compound  space group  case  theory  remark  result
tetragonal In$_6$KAs$_5$Te$_2$  P$\bar{4}$m2, tetragonal  -  the study of doping limits (r2SCAN, against HSE06's band edges)  -  p-type pinning level E$_{pin}$ − E$_{VBM}$ 0.05 eV; upper limit of the Fermi level under n-type doping, measured down from the CBM -0.97 eV
K6MgSi8  Pa-3  -  HSE  -  computed E$_g$^dir 2.60 eV; D$_{calc}$ 1.57 g/cm³; formation energy with respect to competing phases 30 meV per atom
Nb32Ge15C  Cm  -  r²SCAN  -  formation energy from the elements -0.47 eV atom⁻¹
Y2Ni2O7  Fd-3m  -  r2SCAN+U+rVV10  -  D$_{calc}$ 5.77 g/cm³; formation energy with respect to competing phases 72 meV per atom
Ni5Cu7  Cmmm  (201) surface  BEEF-vdW, on RPBE's structures  -  H adsorption energy (BEEF-vdW) -0.34 eV; S adsorption energy (BEEF-vdW) -1.67 eV; ΔE_H* − ΔE_S* from BEEF-vdW 1.33 eV
tetragonal BeZnO$_2$  I$\bar{4}$2d, tetragonal  -  a fit to the RPA's screening (on r2SCAN's bands)  -  inverse range of the dielectric screening 1.49 Å⁻¹
triclinic TcMo$_{16}$Zn$_6$LiO$_{56}$  P1, triclinic  -  r²SCAN  -  compression modulus 14 GPa
rhombohedral ordered Cu$_3$Te$_{1.5}$S$_{0.5}$  R3c, rhombohedral  -  r2SCANh  -  D$_{calc}$ 7.00 g/cm³; formation energy with respect to competing phases 52 meV per atom
monoclinic GaNi$_{10}$V$_3$ (11$\bar{2}$) surface  C2/m, monoclinic  -  r²SCAN  -  γ$_{surf}$ 2.19 J/m²
orthorhombic silicon(IV) sulfide  -  -  r2SCAN+rVV10  -  shear modulus μ 8 GPa; Young's modulus 21 GPa
ScTi5N3  P2/m  -  r²SCAN  the magnetic order is undecided  largest site-resolved magnetic moment 0.08 μ_B; μ_0M_s 0.02 T; Fermi-level spin polarization magnitude 5 %
monoclinic yttrium disulfide (YS$_2$)  P2$_1$/c, monoclinic  -  r²SCAN  -  formation energy from the elements -1.99 eV atom⁻¹
Bi6IrO12  R-3  -  r²SCAN  -  cell volume per atom 15.2 Å³ per atom
trigonal Mg$_3$Sc$_9$B$_{12}$F$_2$  P31m, trigonal  -  r²SCAN  -  D$_{calc}$ 3.19 g/cm³; formation energy with respect to competing phases 57 meV per atom; E$_{coh}$ 5.53 eV atom⁻¹; total DOS at the Fermi energy 0.43 per eV per atom
Hf6Al3Ge4Si3Te2  I-4m2  -  r2SCAN+rVV10  -  magnetic moment per atom 0.00 μB/atom
monoclinic CsSiF$_5$  C2, monoclinic  -  HSE  -  computed band gap 7.98 eV
orthorhombic MgBi$_2$O$_5$  Pbca, orthorhombic  -  r²SCAN  -  computed band gap 0.97 eV
Li2GeSe3  P21/c  -  r2SCAN+rVV10  -  shear modulus μ 13 GPa; Young's modulus 33 GPa
tetragonal MoHfN  P4/nmm, tetragonal  -  r²SCAN  -  compression modulus 268 GPa
tetragonal SnAlAgS$_4$  I$\bar{4}$, tetragonal  Al-site Be  the study of a defect (r2SCAN, against HSE06's band edges, with one trapped carrier's self-interaction removed)  -  energy of formation of the defect with the Fermi energy at the gap centre, in the growth limit that favours it 0.42 eV
monoclinic Au$_{21}$Ag$_2$Ba$_4$Cs$_2$  C2/m, monoclinic  -  r2SCAN+rVV10  -  formation energy from the elements -0.38 eV atom⁻¹
cubic Zn$_3$Ni (111) surface  Pm$\bar{3}$m, cubic  spin-restricted  r²SCAN  -  γ$_{surf}$ 1.12 J/m²
orthorhombic UGe$_7$V$_8$O$_{32}$  Fmm2, orthorhombic  -  r2SCAN+U  -  formation energy from the elements -2.29 eV atom⁻¹
RbBa4TaNb12O22  I4mm  -  r²SCAN  -  compression modulus 160 GPa